{"formula": "Ru2GeTa", "sg": "P4/mmm", "xc": "DFT (r2SCAN)", "remark": "doubtful", "lowest zone-center optical phonon frequency (negative if imaginary) [1/cm]": 100.3}